Compound; Symmetry; System; Functional; Result
Th13O14Te12; #164; -; r²SCAN+rVV10; E_f -2.80 eV/atom
Y3Th5Co5Si9; #38; -; r2SCAN; volume 20.7 A^3/atom
Mg4Pd5Sb4; #115; -; r²SCAN+rVV10; "ρ_calc 7.33 g/cm3; energy above the lowest-energy combination of other phases 9 meV per atom; cohesive energy (E_coh) 3.76 eV/atom; density of states at the Fermi level 0.37 per eV per atom"
ScIrO4; #14; -; r2SCAN; "elongation of the equilibrium morphology 1.15; particle flatness (Wulff model) 1.14; fractional area of the dominant set of symmetry-equivalent faces on the Wulff polyhedron 22 %; mean surface energy of the equilibrium morphology 1.40 J/m^2; E_form (5 nm NP) -1.929 eV/atom; ECS sphericity 0.92"
LiCuFe4O8; #96; element: O; r²SCAN+U; surface oxygen vacancy formation energy 1.25 eV
Ni3CoTe8; #51; -; r2SCAN; K_0 40 GPa
TaPt3; #59; (1 0 1) face; r2SCAN; surface formation energy 2.40 J/m^2
γ′-vanadia; #62; (1 0 0) face, on: anion; r²SCAN+U; H adsorption energy at an anion site -0.88 eV
SiAs2O5; #36; -; HSEsol; E_f -1.87 eV/atom
LiMn5N6; #12; -; r2SCAN; volume 8.8 A^3/atom
Sr4LaAsSe4; P42/m; (120) surface; r²SCAN+rVV10; surface formation energy 0.55 J/m^2
Hf2Bi; #12; neutral Hf-site vacancy; r2SCAN; ΔM_tot per vacancy 0.00 Bohr magnetons
Ba6Mg2Sb2Te5; #166; -; r²SCAN+rVV10; volume 39.4 A^3/atom
KAgSc2V4O14; #4; -; HSE06; E_f -2.59 eV/atom
Ti3Ga2N2; #164; (01-14) face; r2SCAN; surface formation energy 1.36 J/m^2
LiCo3B2; #191; (21-31) face; r2SCAN; surface formation energy 2.05 J/m^2
RhPdBi2; #164; (10-11) face, slab: large; r2SCAN; r²SCAN adsorption energy of H -0.09 eV
calcite-type indium orthoborate; -; H at an interstitial site; the study of a defect (r²SCAN, against HSE06's band edges); E_f(defect) at E_F = (E_V + E_C)/2 for the most favorable chemical potentials 0.76 eV
Bi4Te3Se3; #160; -; r²SCAN+rVV10; volume 32.0 A^3/atom
U3Zr4P8; R-3m; -; r2SCAN; K_0 94 GPa
LiBa3Cu5Ag; P21/m; -; r2SCAN; K_0 29 GPa
wurtzite magnesium telluride; #186; -; G0W0@r²SCAN (with r²SCAN's spin-orbit coupling added); "theoretical G0W0+SOC direct band gap 3.82 eV; theoretical difference between the direct and fundamental band gaps (G0W0+SOC) 0.00 eV"
Nb5Cu4Pb5; Cmmm; -; r²SCAN+U; net spin moment 0.00 μB/atom
Na5WSbSe2S6; #3; -; PET-MAD corrected by r²SCAN, by classical dynamics; "activation energy of sodium self-diffusion with 2% vacancies on the sodium sublattice from molecular dynamics with a DFT-corrected interatomic potential 0.12 eV; log10 Na self-diffusivity (or upper limit) in MD simulations with a DFT-corrected force field at T = 600 K and 2% Na-site vacancy concentration -4.74 cm²/s; log Na-ion conductivity (or upper bound) at 600 K with 2% Na vacancies 0.21 log₁₀ of S/cm"